Simulation summary

ωB97X-D3(BJ) gives the insertion reaction HfCl4 + SiCl2 → Hf(SiCl3)Cl3 in the gas phase (remark: the bond is only partly broken in the product) a change in entropy from reactants to products at 298 K and 1 bar of -157.0 J/(mol K) and a ΔZPE of reaction of 5.1 kJ mol⁻¹. LDA on r2SCAN+rVV10 geometries gives a shorted capacitor of polar (Pca21) Hf0.5Zr0.5O2 (001) between Mo(110) electrodes (8 cation planes thick, ordered alloy, bcc Mo strained to fit the film, abrupt single-domain model, polarization counted from cubic fluorite, with 1/2 O removed and 1/2 N added for each outermost cation at its top interface, at the bottom electrode) (remark: the same calculation in r2SCAN+rVV10 missed its lab check; includes any change in the interface's bonding) an electron barrier change ΔΦn upon polarization switching (away from the electrode minus toward it) of 0.18 eV. r²SCAN predicts that interstitial cobalt (Co(i)) diffusion in niobium (space group Im-3m, No. 229) (remark: not checked against measurements) has a solution energy at the highest saddle point, relative to bulk Co of 2.11 eV. r2SCAN with HSE06 band edges predicts that a substitutional arsenic impurity at the zinc site in MgZnO2 (space group Pmc2_1, No. 26) (ordered phase of the alloy) (remark: an unsure finite-size correction; such peaks were too low in GaN) has a PL band maximum ħω_max for radiative capture of a CBM electron in charge state +3 of 0.95 eV. rev-vdW-DF2 gives the band of the antisymmetric N-H stretch of weakly hydrogen-bonded NH2 bonded to Si (5 modes per cell) at the reacting site after the step N-H* + MoCl5 → N-MoCl4* + HCl on β-Si3N4(0001) with NH2 and NH coverages of 6.0 and 6.0 nm⁻² (cell area 1.5 nm²) (remark: not checked against measurements; the product may have lower forms) an infrared band strength per cell for out-of-plane polarisation of 21 km/mol. r²SCAN predicts that an Li atom dissolved interstitially in amorphous ZrO2 (charge: +1, configurational average over supercells) (remark: a learned potential made the glass) has a Bader charge on the lithium (Li) atom before migration of 0.91 e, a M_tot (initial state of migration) of 0 μ_B, a nearest-neighbour distance of Li in the initial state of migration of 2.00 Å and a host strain energy at the start of the migration path of 0.67 eV. PBEsol on r2SCAN geometries gives Sc_Rh at the unstable stacking fault along the 1/6[11-2] slip path on (111) in rhodium (space group Fm-3m, No. 225) (remark: not checked against measurements) a ΔE_seg (site adjacent to the fault plane, nearest position, negative = segregation favored) of -0.136 eV and an E_seg at the most stable site near the fault, negative for binding of -0.111 eV. r²SCAN predicts that an In atom (bonded to 5 O; 3.87 Å from the defect) at interstitial H (charge -1; as H on metal; nearest metals Zn at 1.5 Å, Ga at 2.1 Å, In at 2.6 Å, In at 3.2 Å and Ga at 3.5 Å) in amorphous In-Ga-Zn oxide (In:Ga:Zn = 2:1:1) (remark: not checked against measurements; a learned potential made the glass; usually not the lowest form at this charge; without the cell's charged background, about 0.2 eV higher per unit of positive charge; with the core hole its sign may differ) has an initial-state contribution to the In 1s binding energy shift from the average over In atoms in the defect-free film of -0.06 eV and an initial-state ΔBE(In 1s) vs. the same atom without the defect of 0.06 eV. HSE06 gives a substitutional rhenium impurity at the hafnium site in m-hafnium oxide (net magnetization 3 μB (q = -2), 2 μB (q = -3), metastable geometry for q = -3) (remark: one charge is never the lowest (negative U); the spin is unsure) a total mass-weighted distortion ΔQ (-2/-3) of 3.55 amu^½ Å and a max. atomic displacement, -2/-3 of 0.20 Å. ωB97M-V//PBE0-D3(BJ) gives the gas-phase reaction Al(CH3CH(CH2)CH3)2(dmap) → AlH(CH3CH(CH2)CH3)(dmap) + CH3C(CH2)CH3 (dmap: 1-dimethylamino-2-propoxide) (remark: this method missed its lab check on main-group barriers) a transition-state enthalpy relative to reactants at 298 K, one step of 171.7 kJ mol⁻¹. r2SCAN+rVV10 predicts that NH3 adsorbed on a full inhibitor layer of (dimethylamino)trimethylsilane (bound by SiMe3(NMe2) → SiC5H14N* + ½ H2; 2.0 per nm²) on bare W(110) (1.48 nm² cell) (remark: this method missed its lab check on layers' densities and losses; includes a rearrangement of the surface) has an E_ads of the molecule (negative = bound) of -0.40 eV. r2SCAN+rVV10 predicts that Ta(110) with 25% of its top-layer atoms replaced by Al (remark: the added element's arrangement is assumed) has a work function φ of 4.56 eV. HISS predicts that titanium in an interstitial position in diamond cubic silicon (space group Fd-3m, No. 227) (spin state with total moment 2 μB for defect charge +2 and 3 μB for defect charge +1) (remark: this level is far from its measurements; such values missed their lab check) has a vertical PL energy, conduction band electron captured by the defect at q = +2 of 1.03 eV, a vertical defect-to-conduction-band transition energy, initial charge +1 of 1.16 eV, a vertical transition energy for radiative hole capture, initial charge state +1 of 0.26 eV and a vertical excitation energy from the VBM to the defect level, initial charge state +2 of 0.39 eV. ωB97M-V/SMD//B3LYP-D4 gives the aqueous oxidation of the Si-C bond of Si(OSiH3)3-CH3 (a cluster model of a low-k organosilicate) by HO2⁻ (3 further explicit waters, etchant at 1 mol/L, multistep oxidation) (remark: this method missed its lab check; probably too high, as this functional overestimates saddles with a long O-O bond) a Gibbs energy of the second transition state relative to the separated reactants (C-O forms, Si-C breaks and O-O breaks, 25 °C) of 120.8 kJ/mol. LAK on r2SCAN geometries gives an O atom (neighbours Ga at 1.84 Å (which has 4 O), In at 2.12 Å (5 O), In at 2.20 Å (5 O); 2.53 Å from the defect) at an O vacancy (charge +1; the missing O was bonded to 2 In and 1 Ga; nearest metals In at 1.9 Å, In at 2.0 Å, Ga at 2.3 Å, Ga at 3.6 Å and Ga at 3.6 Å) in amorphous In-Ga mixed oxide with a molar In-to-Ga ratio of 1:1 (remark: not checked against measurements; a learned potential made the glass; this form is never the stable one in HSE06) an oxygen-17 isotropic hyperfine coupling (HFC) of -50.8 MHz, a principal value of A(¹⁷O) with the smallest magnitude of -42.5 MHz, an intermediate-magnitude principal component of the oxygen-17 hyperfine interaction of -42.9 MHz and a largest-magnitude principal value of the ¹⁷O hyperfine tensor of -66.9 MHz. optB88-vdW//rev-vdW-DF2 gives H* on Mo(110) with 2.3 pre-adsorbed C6H6* per nm² (surface cell area 1.75 nm²) (remark: the same calculation in rev-vdW-DF2 missed its lab check on clean surfaces) a H2(g)-referenced formation energy of -0.65 eV. HISS gives N on O's site in amorphous InGaZnO4 (at an O site originally bonded to Ga at 1.89 Å, Zn at 2.07 Å, In at 2.13 Å, Zn at 2.15 Å) (remark: a learned potential made the glass; not checked against measurements, and a related check on crystals missed; a single hole may be bound too weakly; one site in one model) an effective two-electron correlation energy (U_eff) of 0.20 eV. r2SCAN-D4//ωB97X-D3(BJ) predicts that gaseous ZrHCl⁻ (doublet, anion of: chlorohydridozirconium) has a quartet–doublet electronic energy gap (EQ − ED) of 0.00 eV. r²SCAN predicts that GaN (wurtzite), Zn content 16.7% and Si content 16.7% of cation sites (0 GPa, one Ga32Zn8Si8N48 quasirandom supercell, spatially uniform +P to −P switching through P6_3/mmc) (remark: not checked against measurements) has a polarisation switching barrier of 489.8 meV per formula unit, a ΔE between final and initial polarization states, E_final − E_initial, with dopants kept on their original sites of 1.8 meV per formula unit and a spontaneous polarisation along c, taken as half the switched charge of 136.5 μC cm⁻². PBE0-D3(BJ)//ωB97X-D3(BJ) gives the gas-phase dissociation MgCpBr → MgCp + Br (remark: not checked against measurements) a BDE(0 K) of 4.19 eV. r2SCAN molecular dynamics predicts that one impact of a neutral 15 eV Ar atom on MoS2 in the monolayer limit (incident along the normal, aimed at a point 0.1 Å from the middle of the widest gap between the top atoms, on a line that passes 1.73 Å from S at the top and 1.87 Å from S at the top, slab at 0 K) (remark: one trajectory, not a mean) has a d_max(Ar) below the top atom of the target (negative above it) of -0.39 Å, a r_min(projectile–Mo) over the trajectory of 2.71 Å, a r_min(projectile–S) over the trajectory of 2.12 Å, a maximum S recoil energy in the slab of 1.02 eV and a maximum Mo recoil energy in the slab of 1.33 eV. r²SCAN gives an O atom (neighbours In at 2.08 Å (which has 5 O), In at 2.10 Å (5 O), In at 2.16 Å (5 O)) in amorphous indium gallium zinc oxide with an atomic ratio of In:Ga:Zn = 3:1:2 (quenched structure 1, no defects) (remark: not checked against measurements; a learned potential made the glass) an initial-state contribution to the O 1s binding energy shift from the average over O atoms in the defect-free film of -0.08 eV. ωB97M-V//ωB97X-D3(BJ) predicts that gaseous Co(CO)4⁺ (cation of: tetracarbonylcobalt) (remark: a ground state's spin is unsure) has a multiplicity of the electronic ground state of 3. r2SCAN+rVV10 predicts that one Ar atom in amorphous Al2O3 (at one cell's lowest site, centred 2.51 Å from the nearest atom of the undisturbed glass, closest contact Ar to O 2.69 Å) (remark: not checked against measurements; a learned potential made the glass) has a solution energy E_sol (gas-phase reference, negative = bound) of 0.68 eV and a ZPE correction to the solution energy of 0.03 eV. ωB97X-D3(BJ) predicts that the reaction of RhH(CO)4 with N2H4 to form Rh(NH2NH)(CO)4 and H2 in the gas phase (remark: a species has a lower, rearranged form) has a r(Rh–N) for the bond formed in the first product of 2.07 Å, a Mayer bond order of the first product's new rhodium–nitrogen bond of 0.93 and a q_Rh (Hirshfeld, product 1) of 0.23 e. optB88-vdW//PBE0-D3(BJ) predicts that the gas-phase reaction Al(N(CH3)2)(C2H5)2 → AlH(N(CH3)2)(C2H5) + C2H4 (remark: the same calculation in ωB97M-V missed its lab check on main-group barriers) has a transition-state enthalpy relative to reactants at 298 K, one step of 137.7 kJ mol⁻¹. HSE06 gives interstitial germanium in zinc-blende SiGe (chemically ordered alloy, total spin moment of 1 μ_B in the +1 charge state and 0 μ_B in the 0 charge state, with the +1 state in a metastable geometry) (remark: one charge is never the lowest (negative U); the same atoms are lower as another defect; such energies were too low in their lab check) a vertical PL energy, conduction band electron captured by the defect at q = +1 of 0.54 eV and a vertical excitation energy from the VBM to the defect level, initial charge state +1 of 0.55 eV. GGA-PBEsol gives tetragonal (P42/nmc) HfO2 with Si on 6.25% of the cation sites, with the dopants filling adjacent cation planes in turn, normal to the polar phase's c axis (stress-free, Hf30Si2O64 cell) (remark: the same calculation in r2SCAN+rVV10 missed its lab check; the tetragonal cell is distorted, and is tetragonal only on average) an energy difference from the polar Pca2_1 phase, E − E(Pca2_1) of -9.1 meV per formula unit. r²SCAN gives F at the coincidence interface of Rh(111) with Ta-terminated WC-type TaN(0001) (one solute atom per 1.00 nm², matched at 16:13 surface cells, rotated by 13.9°, TaN strained by 1.5% and 1.5%) (remark: not checked against measurements; an idealized interface, with no sites tried inside the TaN) a lowest segregation energy, referenced to a substitutional site in bulk Rh (negative values favour segregation) of -2.96 eV. ωB97M-V//r2SCAN+rVV10 predicts that the reaction Sn(hfac)4* → Sn vacancy + Sn(hfac)4(g) at a top Sn atom (originally bonded to 5 O and 1 F) on fluorinated rutile SnO2(110) (9.3 F/nm²) (1.29 nm² surface cell) (remark: not checked against measurements; a state may be metastable; crowded by its periodic images; sensitive to the slab's thickness; the last uptake includes an O atom's return to its site) has a desorption energy (E_des) of the etch product of 2.04 eV. rev-vdW-DF2 gives an ordered monolayer of the alcohol C12H26O (R-OH → RO* + ½ H2, R = dodecyl) on (111) face of bare copper (coverage 4.55 molecules nm⁻², 1 per surface cell) (remark: not checked against measurements) a ΔE_rxn per molecule (vs uncoated surface + gas, negative if favourable) of -1.16 eV, a grafting energy per unit area from the vapour onto the ungrafted surface (negative = favourable) of -5.3 eV/nm² and a work function of the bare surface of 5.06 eV. r2SCAN+rVV10 gives the reaction [C2H3O2]* + Ru(cymene)(chd) → [C2H3O2]Ru(cymene)* + chd (Ru(cymene)(chd) = (1,3-cyclohexadiene)(p-cymene)ruthenium) at a full inhibitor layer of acetic acid (bound by AcOH + OH* → C2H3O2* + H2O; 3.4 per nm²), less one molecule per cell, on amorphous SiO2 with 4.1 OH per nm² (1.45 nm² cell) (remark: not checked against measurements; from a constrained structure, not a true saddle; one patch of a glass that a learned potential made; the slab has a lower form; the true top may be higher) a transition-state energy referenced to the reactants at infinite separation of 2.22 eV and a barrier height measured from the adsorbed state of 3.15 eV.